With r²SCAN+rVV10, we obtain for the etch step (*N)2(*NH)Si(OH) + H2O(g) + H2O(g) → (*N)(*NH)Si(OH)2 + *NH + H2O(g) (H2O breaking the Si-N back bond (to *N), with a second H2O as the proton's relay) on NH2/NH-terminated β-Si3N4(0001) (6.0 NH2/nm², 6.0 NH/nm²) (1.50 nm² slab model) (remark: not checked against measurements) an E_coads (both molecules before reaction, negative when bound) of -1.11 eV, a reaction energy from separated reactants to separated products of 0.88 eV, an E(separated products) − E(separated reactants) at the best site found of 0.03 eV and an energy change on forming the adsorbed products from the separated reactants of 0.53 eV.
Calculations on the reaction O-V(NMe2)3* + H2O + H2O → O-V(NMe2)2(OH)* + HNMe2 + H2O (co-reactant's ligand exchange; following O-H* + V(NMe2)4 → O-V(NMe2)3* + HNMe2; the grafted V is bonded to one O of the surface) on α-cristobalite SiO2(101) with single silanols (one OH per surface Si) at 4.9 per nm² (lateral cell area of 1.63 nm²) with ωB97M-V//r²SCAN+rVV10 with a CCSD(T) cluster correction (remark: not checked against measurements; the reference surface isn't in its lowest form; the reference surface relaxed to a lower form) yield a pre-reaction co-adsorption energy of both molecules, negative for binding of -0.51 eV, a reaction energy from separated reactants to separated products of 0.03 eV, a pre-desorption reaction energy, from separated reactants to adsorbed products of -1.12 eV and a ΔE_des for release of both gas-phase products of 1.15 eV.